{"formula": "ClF₃/a-Si₃N₄ (4.3 NH₂ nm⁻², 4.3 NH nm⁻²)", "case": "coverage 0.86 per nm², reacted: split into FCl (unbound) and 2 × F (on Si), 2 Cl-F bonds opened", "xc": "r2SCAN+rVV10", "remark": "not checked against measurements; one small patch, and a learned potential made the glass; the surface is metastable, as it has a lower form; other products may be lower", "adsorption energy of the reacted state relative to the gas-phase molecule (negative if exothermic) [eV]": -4.44}
{"formula": "GeCl₄ adsorbed on the bare (111) facet of Rh", "case": "coverage 1.01 per nm², reacted: split into Ge (on Rh) and 4 × Cl (on Rh), 4 Ge-Cl bonds opened", "xc": "r2SCAN+rVV10", "remark": "this method missed its lab check", "adsorption energy of the reacted state relative to the gas-phase molecule (negative if exothermic) [eV]": -5.38}
{"formula": "SiF4 adsorbed on Mo(110), with half a layer of O in threefold hollows (2×1)", "case": "coverage 0.89 per nm², reacted: split into SiF3 (on O) and F (on Mo), 1 Si-F bond opened", "xc": "rev-vdW-DF2", "remark": "not checked against measurements; other products may be lower", "adsorption energy of the reacted state relative to the gas-phase molecule (negative if exothermic) [eV]": -0.54}
{"formula": "CO adsorbed on Ge(100)-(2×1), with one OH and one H on each dimer, and every OH on the same side of the row", "case": "coverage 0.78 per nm², reacted: CHO2 (with OH from the surface, on Ge)", "xc": "RPBE-D3//r2SCAN+rVV10", "remark": "not checked against measurements; other products may be lower", "adsorption energy of the reacted state relative to the gas-phase molecule (negative if exothermic) [eV]": -0.95}
{"formula": "SiH₃Cl adsorbed on the bare (111) facet of Ir", "case": "coverage 0.98 per nm², reacted: split into SiCl (on Ir) and 3 × H (on Ir), 3 Si-H bonds opened", "xc": "RPBE", "remark": "the same calculation in r2SCAN+rVV10 missed its lab check", "adsorption energy of the reacted state relative to the gas-phase molecule (negative if exothermic) [eV]": -2.53}
{"formula": "Br2 adsorbed on bare TiN(100)", "case": "coverage 0.86 per nm², reacted: split into 2 × Br (on Ti), 1 Br-Br bond opened", "xc": "r2SCAN+rVV10", "remark": "this method missed its lab check", "adsorption energy of the reacted state relative to the gas-phase molecule (negative if exothermic) [eV]": -5.03}
{"formula": "CF2 adsorbed on hydroxylated monoclinic HfO2(-111), with 2.3 terminal OH and 2.3 bridging OH per nm²", "case": "coverage 0.76 per nm², reacted: split into CHF (with H from the surface, on O) and F (on Hf), 1 C-F bond opened", "xc": "RPBE-D3//r2SCAN+rVV10", "remark": "not checked against measurements; other products may be lower", "adsorption energy of the reacted state relative to the gas-phase molecule (negative if exothermic) [eV]": -2.51}
{"formula": "MoO₂Cl₂ on clean Ta-terminated θ-TaN(0001)", "case": "coverage 1.12 per nm², reacted: split into MoCl (on Ta), 2 × O (on Ta) and Cl (on Ta), 2 Mo-O and 1 Mo-Cl bonds opened", "xc": "r2SCAN+rVV10", "remark": "this method missed its lab check; the surface is metastable, as it has a lower form; other products may be lower", "adsorption energy of the reacted state relative to the gas-phase molecule (negative if exothermic) [eV]": -9.58}